First-principles data

formula, symmetry, system, functional, result
SrHN (110) surface, "I4mm, no. 107", 15.9 Å slab, r2SCAN meta-GGA, surface energy 0.3 J/m²
ordered In0.2Al0.8As0.2Sb0.8 (11-20) surface, "R3m, no. 160", 6.5 Å slab, DFT-LDA, electron affinity 4.9 eV